compound & space group & system & functional & result & experiment \\
\hline
LuBiO4 & Cmmm & temperature: 300 & Boltzmann equation in PET-MAD, on a structure that the potential relaxed and DFT didn't & direction-averaged lattice thermal conductivity at room temperature from the phonon BTE with a machine-learning interatomic potential 19.16 W/mK; lattice thermal conductivity along the most conductive direction at room temperature from the Boltzmann transport equation with a machine-learned potential 23.85 W/mK; Boltzmann-transport lattice thermal conductivity κ$_{l}$ along the poorest-conducting direction at room temperature from a machine-learned force field 12.9 W/mK; κ$_{L}$,max/κ$_{L}$,min at room temperature (MLIP, BTE) 1.85; direction-averaged LTC in the isotopically pure limit at room temperature (MLP-based phonon BTE) 19.17 W/mK; mean ratio of phonon linewidth to phonon frequency at room temperature from the Boltzmann equation with MLIP force constants 1.4 % & - \\
Cs$_{2}$Cd$_{3}$Te$_{4}$ & Ibam & temperature: 300 & Boltzmann equation in PET-MAD, on a structure that the potential relaxed and DFT didn't & direction-averaged lattice thermal conductivity at room temperature from the phonon BTE with a machine-learning interatomic potential 0.42 W/mK; lattice thermal conductivity along the most conductive direction at room temperature from the Boltzmann transport equation with a machine-learned potential 0.47 W/mK; Boltzmann-transport lattice thermal conductivity κ$_{l}$ along the poorest-conducting direction at room temperature from a machine-learned force field 0.33 W/mK; κ$_{L}$,max/κ$_{L}$,min at room temperature (MLIP, BTE) 1.41; direction-averaged LTC in the isotopically pure limit at room temperature (MLP-based phonon BTE) 0.42 W/mK; mean ratio of phonon linewidth to phonon frequency at room temperature from the Boltzmann equation with MLIP force constants 4.6 % & - \\
Ca$_{2}$CdAs$_{2}$ & Cmc2$_{1}$ & temperature: 300 & Boltzmann equation in PET-MAD, on a structure that the potential relaxed and DFT didn't & direction-averaged lattice thermal conductivity at room temperature from the phonon BTE with a machine-learning interatomic potential 1.52 W/mK; lattice thermal conductivity along the most conductive direction at room temperature from the Boltzmann transport equation with a machine-learned potential 1.88 W/mK; Boltzmann-transport lattice thermal conductivity κ$_{l}$ along the poorest-conducting direction at room temperature from a machine-learned force field 1.27 W/mK; κ$_{L}$,max/κ$_{L}$,min at room temperature (MLIP, BTE) 1.48; direction-averaged LTC in the isotopically pure limit at room temperature (MLP-based phonon BTE) 1.53 W/mK; mean ratio of phonon linewidth to phonon frequency at room temperature from the Boltzmann equation with MLIP force constants 2.8 % & - \\
gudmundite (FeSbS) & - & temperature: 300 & Boltzmann equation in PET-MAD, on a structure that the potential relaxed and DFT didn't & direction-averaged lattice thermal conductivity at room temperature from the phonon BTE with a machine-learning interatomic potential 16.91 W/mK; lattice thermal conductivity along the most conductive direction at room temperature from the Boltzmann transport equation with a machine-learned potential 18.50 W/mK; Boltzmann-transport lattice thermal conductivity κ$_{l}$ along the poorest-conducting direction at room temperature from a machine-learned force field 15.26 W/mK; κ$_{L}$,max/κ$_{L}$,min at room temperature (MLIP, BTE) 1.21; direction-averaged LTC in the isotopically pure limit at room temperature (MLP-based phonon BTE) 17.16 W/mK; mean ratio of phonon linewidth to phonon frequency at room temperature from the Boltzmann equation with MLIP force constants 0.4 % & - \\
AcICl$_{2}$ & P2$_{1}$/m & temperature: 300 & Boltzmann equation in PET-MAD, on a structure that the potential relaxed and DFT didn't & direction-averaged lattice thermal conductivity at room temperature from the phonon BTE with a machine-learning interatomic potential 1.28 W/mK; lattice thermal conductivity along the most conductive direction at room temperature from the Boltzmann transport equation with a machine-learned potential 1.93 W/mK; Boltzmann-transport lattice thermal conductivity κ$_{l}$ along the poorest-conducting direction at room temperature from a machine-learned force field 0.83 W/mK; κ$_{L}$,max/κ$_{L}$,min at room temperature (MLIP, BTE) 2.33; direction-averaged LTC in the isotopically pure limit at room temperature (MLP-based phonon BTE) 1.29 W/mK; mean ratio of phonon linewidth to phonon frequency at room temperature from the Boltzmann equation with MLIP force constants 2.5 % & - \\
KBaAlF$_{6}$ & P3m1 & temperature: 300 & Boltzmann equation in PET-MAD, on a structure that the potential relaxed and DFT didn't & direction-averaged lattice thermal conductivity at room temperature from the phonon BTE with a machine-learning interatomic potential 2.32 W/mK; lattice thermal conductivity along the most conductive direction at room temperature from the Boltzmann transport equation with a machine-learned potential 2.37 W/mK; Boltzmann-transport lattice thermal conductivity κ$_{l}$ along the poorest-conducting direction at room temperature from a machine-learned force field 2.23 W/mK; κ$_{L}$,max/κ$_{L}$,min at room temperature (MLIP, BTE) 1.06; direction-averaged LTC in the isotopically pure limit at room temperature (MLP-based phonon BTE) 2.33 W/mK; mean ratio of phonon linewidth to phonon frequency at room temperature from the Boltzmann equation with MLIP force constants 2.8 % & - \\
RbTiBO$_{4}$ & P31m & temperature: 300 & Boltzmann equation in PET-MAD, on a structure that the potential relaxed and DFT didn't & direction-averaged lattice thermal conductivity at room temperature from the phonon BTE with a machine-learning interatomic potential 2.38 W/mK; lattice thermal conductivity along the most conductive direction at room temperature from the Boltzmann transport equation with a machine-learned potential 2.92 W/mK; Boltzmann-transport lattice thermal conductivity κ$_{l}$ along the poorest-conducting direction at room temperature from a machine-learned force field 2.11 W/mK; κ$_{L}$,max/κ$_{L}$,min at room temperature (MLIP, BTE) 1.38; direction-averaged LTC in the isotopically pure limit at room temperature (MLP-based phonon BTE) 2.41 W/mK; mean ratio of phonon linewidth to phonon frequency at room temperature from the Boltzmann equation with MLIP force constants 3.1 % & - \\
Cu$_{2}$MgSiSe$_{4}$ & I$\bar{4}$2m & temperature: 300 & Boltzmann equation in PET-MAD, on a structure that the potential relaxed and DFT didn't & direction-averaged lattice thermal conductivity at room temperature from the phonon BTE with a machine-learning interatomic potential 3.97 W/mK; lattice thermal conductivity along the most conductive direction at room temperature from the Boltzmann transport equation with a machine-learned potential 4.21 W/mK; Boltzmann-transport lattice thermal conductivity κ$_{l}$ along the poorest-conducting direction at room temperature from a machine-learned force field 3.49 W/mK; κ$_{L}$,max/κ$_{L}$,min at room temperature (MLIP, BTE) 1.21; direction-averaged LTC in the isotopically pure limit at room temperature (MLP-based phonon BTE) 4.03 W/mK; mean ratio of phonon linewidth to phonon frequency at room temperature from the Boltzmann equation with MLIP force constants 2.5 % & - \\
LuScS$_{3}$ & Pmmn & temperature: 300 & Boltzmann equation in PET-MAD (on a structure that the potential relaxed and DFT didn't) & direction-averaged lattice thermal conductivity at room temperature from the phonon BTE with a machine-learning interatomic potential 6.90 W/mK; lattice thermal conductivity along the most conductive direction at room temperature from the Boltzmann transport equation with a machine-learned potential 8.90 W/mK; Boltzmann-transport lattice thermal conductivity κ$_{l}$ along the poorest-conducting direction at room temperature from a machine-learned force field 3.40 W/mK; κ$_{L}$,max/κ$_{L}$,min at room temperature (MLIP, BTE) 2.61; direction-averaged LTC in the isotopically pure limit at room temperature (MLP-based phonon BTE) 7.00 W/mK; mean ratio of phonon linewidth to phonon frequency at room temperature from the Boltzmann equation with MLIP force constants 1.5 % & - \\
Sr$_{4}$Cd$_{3}$Se$_{7}$ & R3 & temperature: 300 & Boltzmann equation in PET-MAD, on a structure that the potential relaxed and DFT didn't & direction-averaged lattice thermal conductivity at room temperature from the phonon BTE with a machine-learning interatomic potential 0.75 W/mK; lattice thermal conductivity along the most conductive direction at room temperature from the Boltzmann transport equation with a machine-learned potential 0.77 W/mK; Boltzmann-transport lattice thermal conductivity κ$_{l}$ along the poorest-conducting direction at room temperature from a machine-learned force field 0.75 W/mK; κ$_{L}$,max/κ$_{L}$,min at room temperature (MLIP, BTE) 1.04; direction-averaged LTC in the isotopically pure limit at room temperature (MLP-based phonon BTE) 0.76 W/mK; mean ratio of phonon linewidth to phonon frequency at room temperature from the Boltzmann equation with MLIP force constants 6.7 % & - \\
Mg3WN4 & P-43m & temperature: 300 & Boltzmann equation in PET-MAD, on a structure that the potential relaxed and DFT didn't & direction-averaged lattice thermal conductivity at room temperature from the phonon BTE with a machine-learning interatomic potential 45.75 W/mK; lattice thermal conductivity along the most conductive direction at room temperature from the Boltzmann transport equation with a machine-learned potential 45.75 W/mK; Boltzmann-transport lattice thermal conductivity κ$_{l}$ along the poorest-conducting direction at room temperature from a machine-learned force field 45.75 W/mK; κ$_{L}$,max/κ$_{L}$,min at room temperature (MLIP, BTE) 1.00; direction-averaged LTC in the isotopically pure limit at room temperature (MLP-based phonon BTE) 48.14 W/mK; mean ratio of phonon linewidth to phonon frequency at room temperature from the Boltzmann equation with MLIP force constants 0.5 % & - \\
NaMgP & P4/nmm & temperature: 300 & Boltzmann equation in PET-OMAD (on a structure that the potential relaxed and DFT didn't) & direction-averaged lattice thermal conductivity at room temperature from the phonon BTE with a machine-learning interatomic potential 2.10 W/mK; lattice thermal conductivity along the most conductive direction at room temperature from the Boltzmann transport equation with a machine-learned potential 2.50 W/mK; Boltzmann-transport lattice thermal conductivity κ$_{l}$ along the poorest-conducting direction at room temperature from a machine-learned force field 1.40 W/mK; κ$_{L}$,max/κ$_{L}$,min at room temperature (MLIP, BTE) 1.86; direction-averaged LTC in the isotopically pure limit at room temperature (MLP-based phonon BTE) 2.20 W/mK; mean ratio of phonon linewidth to phonon frequency at room temperature from the Boltzmann equation with MLIP force constants 6.3 % & - \\
La$_{4}$Y$_{2}$O$_{6}$Te$_{3}$ & I4/mmm & temperature: 300 & Boltzmann equation in PET-MAD, on a structure that the potential relaxed and DFT didn't & direction-averaged lattice thermal conductivity at room temperature from the phonon BTE with a machine-learning interatomic potential 8.33 W/mK; direction-averaged LTC in the isotopically pure limit at room temperature (MLP-based phonon BTE) 8.53 W/mK; mean ratio of phonon linewidth to phonon frequency at room temperature from the Boltzmann equation with MLIP force constants 1.5 %; relative coherence contribution to the lattice thermal conductivity at room temperature (BTE, machine-learned potential) 2 %; relative contribution of four-phonon processes to the scattering of heat-carrying modes at room temperature, from the Boltzmann transport equation with a machine-learned potential 11 %; phonon MFP at 50% of cumulative κ$_{L}$ at room temperature from the Boltzmann transport equation with an MLIP 24.1 nm & - \\
TlCa$_{6}$Cl$_{13}$ & R$\bar{3}$ & temperature: 300 & Boltzmann equation in PET-MAD, on a structure that the potential relaxed and DFT didn't & direction-averaged lattice thermal conductivity at room temperature from the phonon BTE with a machine-learning interatomic potential 0.54 W/mK; lattice thermal conductivity along the most conductive direction at room temperature from the Boltzmann transport equation with a machine-learned potential 0.60 W/mK; Boltzmann-transport lattice thermal conductivity κ$_{l}$ along the poorest-conducting direction at room temperature from a machine-learned force field 0.52 W/mK; κ$_{L}$,max/κ$_{L}$,min at room temperature (MLIP, BTE) 1.16; direction-averaged LTC in the isotopically pure limit at room temperature (MLP-based phonon BTE) 0.55 W/mK; mean ratio of phonon linewidth to phonon frequency at room temperature from the Boltzmann equation with MLIP force constants 6.1 % & - \\
AuScS$_{2}$ & R$\bar{3}$m & temperature: 300 & Boltzmann equation in PET-MAD, on a structure that the potential relaxed and DFT didn't & direction-averaged lattice thermal conductivity at room temperature from the phonon BTE with a machine-learning interatomic potential 8.87 W/mK; lattice thermal conductivity along the most conductive direction at room temperature from the Boltzmann transport equation with a machine-learned potential 10.59 W/mK; Boltzmann-transport lattice thermal conductivity κ$_{l}$ along the poorest-conducting direction at room temperature from a machine-learned force field 8.02 W/mK; κ$_{L}$,max/κ$_{L}$,min at room temperature (MLIP, BTE) 1.32; direction-averaged LTC in the isotopically pure limit at room temperature (MLP-based phonon BTE) 8.90 W/mK; mean ratio of phonon linewidth to phonon frequency at room temperature from the Boltzmann equation with MLIP force constants 1.5 % & - \\
RbSrSb & P6$_{3}$/mmc & temperature: 300 & Boltzmann equation in PET-MAD, on a structure that the potential relaxed and DFT didn't & direction-averaged lattice thermal conductivity at room temperature from the phonon BTE with a machine-learning interatomic potential 1.26 W/mK; lattice thermal conductivity along the most conductive direction at room temperature from the Boltzmann transport equation with a machine-learned potential 1.27 W/mK; Boltzmann-transport lattice thermal conductivity κ$_{l}$ along the poorest-conducting direction at room temperature from a machine-learned force field 1.26 W/mK; κ$_{L}$,max/κ$_{L}$,min at room temperature (MLIP, BTE) 1.00; direction-averaged LTC in the isotopically pure limit at room temperature (MLP-based phonon BTE) 1.27 W/mK; mean ratio of phonon linewidth to phonon frequency at room temperature from the Boltzmann equation with MLIP force constants 3.6 % & - \\
La$_{2}$O$_{2}$Te & I4/mmm & temperature: 300 & Boltzmann equation in PET-MAD, on a structure that the potential relaxed and DFT didn't & direction-averaged lattice thermal conductivity at room temperature from the phonon BTE with a machine-learning interatomic potential 9.12 W/mK; lattice thermal conductivity along the most conductive direction at room temperature from the Boltzmann transport equation with a machine-learned potential 11.23 W/mK; Boltzmann-transport lattice thermal conductivity κ$_{l}$ along the poorest-conducting direction at room temperature from a machine-learned force field 4.89 W/mK; κ$_{L}$,max/κ$_{L}$,min at room temperature (MLIP, BTE) 2.30; direction-averaged LTC in the isotopically pure limit at room temperature (MLP-based phonon BTE) 9.30 W/mK; mean ratio of phonon linewidth to phonon frequency at room temperature from the Boltzmann equation with MLIP force constants 1.4 % & - \\
KLaSe$_{2}$ & I4$_{1}$/amd & temperature: 300 & Boltzmann equation in PET-MAD, on a structure that the potential relaxed and DFT didn't & direction-averaged lattice thermal conductivity at room temperature from the phonon BTE with a machine-learning interatomic potential 2.94 W/mK; lattice thermal conductivity along the most conductive direction at room temperature from the Boltzmann transport equation with a machine-learned potential 3.43 W/mK; Boltzmann-transport lattice thermal conductivity κ$_{l}$ along the poorest-conducting direction at room temperature from a machine-learned force field 1.95 W/mK; κ$_{L}$,max/κ$_{L}$,min at room temperature (MLIP, BTE) 1.76; direction-averaged LTC in the isotopically pure limit at room temperature (MLP-based phonon BTE) 2.98 W/mK; mean ratio of phonon linewidth to phonon frequency at room temperature from the Boltzmann equation with MLIP force constants 2.6 % & - \\
SrTeO$_{3}$ & Pnma & temperature: 300 & Boltzmann equation in PET-MAD, on a structure that the potential relaxed and DFT didn't & direction-averaged lattice thermal conductivity at room temperature from the phonon BTE with a machine-learning interatomic potential 3.54 W/mK; lattice thermal conductivity along the most conductive direction at room temperature from the Boltzmann transport equation with a machine-learned potential 4.26 W/mK; Boltzmann-transport lattice thermal conductivity κ$_{l}$ along the poorest-conducting direction at room temperature from a machine-learned force field 3.03 W/mK; κ$_{L}$,max/κ$_{L}$,min at room temperature (MLIP, BTE) 1.40; direction-averaged LTC in the isotopically pure limit at room temperature (MLP-based phonon BTE) 3.56 W/mK; mean ratio of phonon linewidth to phonon frequency at room temperature from the Boltzmann equation with MLIP force constants 3.0 % & - \\
cristobalite-type PON & I2$_{1}$2$_{1}$2$_{1}$ & temperature: 300 & Boltzmann equation in PET-MAD, on a structure that the potential relaxed and DFT didn't & direction-averaged lattice thermal conductivity at room temperature from the phonon BTE with a machine-learning interatomic potential 50.35 W/mK; lattice thermal conductivity along the most conductive direction at room temperature from the Boltzmann transport equation with a machine-learned potential 55.84 W/mK; Boltzmann-transport lattice thermal conductivity κ$_{l}$ along the poorest-conducting direction at room temperature from a machine-learned force field 45.47 W/mK; κ$_{L}$,max/κ$_{L}$,min at room temperature (MLIP, BTE) 1.23; direction-averaged LTC in the isotopically pure limit at room temperature (MLP-based phonon BTE) 50.41 W/mK; mean ratio of phonon linewidth to phonon frequency at room temperature from the Boltzmann equation with MLIP force constants 0.7 % & - \\
YVO4 & I41/a & temperature: 300 & Boltzmann equation in PET-MAD, on a structure that the potential relaxed and DFT didn't & direction-averaged lattice thermal conductivity at room temperature from the phonon BTE with a machine-learning interatomic potential 7.75 W/mK; lattice thermal conductivity along the most conductive direction at room temperature from the Boltzmann transport equation with a machine-learned potential 8.57 W/mK; Boltzmann-transport lattice thermal conductivity κ$_{l}$ along the poorest-conducting direction at room temperature from a machine-learned force field 6.10 W/mK; κ$_{L}$,max/κ$_{L}$,min at room temperature (MLIP, BTE) 1.41; direction-averaged LTC in the isotopically pure limit at room temperature (MLP-based phonon BTE) 7.75 W/mK; mean ratio of phonon linewidth to phonon frequency at room temperature from the Boltzmann equation with MLIP force constants 1.5 % & YVO4 (I41/amd): thermal conductivity 7 W/(m K) (single crystal, along a, undoped, approximate literature average) \\
K2Na4S3 & I4/mmm & temperature: 300 & Boltzmann equation in PET-MAD (on a structure that the potential relaxed and DFT didn't) & direction-averaged lattice thermal conductivity at room temperature from the phonon BTE with a machine-learning interatomic potential 2.40 W/mK; lattice thermal conductivity along the most conductive direction at room temperature from the Boltzmann transport equation with a machine-learned potential 2.70 W/mK; Boltzmann-transport lattice thermal conductivity κ$_{l}$ along the poorest-conducting direction at room temperature from a machine-learned force field 1.70 W/mK; κ$_{L}$,max/κ$_{L}$,min at room temperature (MLIP, BTE) 1.57; direction-averaged LTC in the isotopically pure limit at room temperature (MLP-based phonon BTE) 2.40 W/mK; mean ratio of phonon linewidth to phonon frequency at room temperature from the Boltzmann equation with MLIP force constants 3.0 % & - \\
spinel CdSc$_{2}$S$_{4}$ & - & temperature: 300, grain: 50 & Boltzmann equation in PET-MAD, on a structure that the potential relaxed and DFT didn't & direction-averaged lattice thermal conductivity at room temperature from the phonon BTE with a machine-learning interatomic potential 7.19 W/mK; lattice thermal conductivity along the most conductive direction at room temperature from the Boltzmann transport equation with a machine-learned potential 7.19 W/mK; Boltzmann-transport lattice thermal conductivity κ$_{l}$ along the poorest-conducting direction at room temperature from a machine-learned force field 7.19 W/mK; κ$_{L}$,max/κ$_{L}$,min at room temperature (MLIP, BTE) 1.00; direction-averaged LTC in the isotopically pure limit at room temperature (MLP-based phonon BTE) 7.25 W/mK; mean ratio of phonon linewidth to phonon frequency at room temperature from the Boltzmann equation with MLIP force constants 1.4 % & - \\
Ba$_{2}$CdAs$_{2}$ & Cmc2$_{1}$ & temperature: 300 & Boltzmann equation in PET-MAD, on a structure that the potential relaxed and DFT didn't & direction-averaged lattice thermal conductivity at room temperature from the phonon BTE with a machine-learning interatomic potential 1.16 W/mK; lattice thermal conductivity along the most conductive direction at room temperature from the Boltzmann transport equation with a machine-learned potential 1.61 W/mK; Boltzmann-transport lattice thermal conductivity κ$_{l}$ along the poorest-conducting direction at room temperature from a machine-learned force field 0.80 W/mK; κ$_{L}$,max/κ$_{L}$,min at room temperature (MLIP, BTE) 2.02; direction-averaged LTC in the isotopically pure limit at room temperature (MLP-based phonon BTE) 1.17 W/mK; mean ratio of phonon linewidth to phonon frequency at room temperature from the Boltzmann equation with MLIP force constants 2.7 % & - \\